compound  system  method  remark  d(Al–O) [Å]  d(Al–Cl) [Å]  minimum adsorbate–substrate bond length d(Al–O) [Å]  longest Al–O bond length to the surface [Å]  vertical position with respect to the top non-H surface atom prior to adsorption [Å]
OH-terminated amorphous InGaZnO₄ (6.9 OH nm⁻²)  Al atom (in AlClHO; bonded to O and Cl, and to 2 O of the surface) of the adsorbed product of the step O-AlCl2* + H2O → O-AlCl(OH)* + HCl (earlier: AlCl3 monomer binds at O-H and loses Cl as HCl), adsorption density 0.86 nm⁻²  r²SCAN+rVV10  one small patch, and a learned potential made the glass; the surface is metastable, as it has a lower form; the product may have lower forms  1.79  2.11  1.73  1.80  0.6